First-principles data

When LaZrPd2Sb2 in P-3m1 is calculated with r2SCAN, the atomic volume is 22.7 Å³/atom.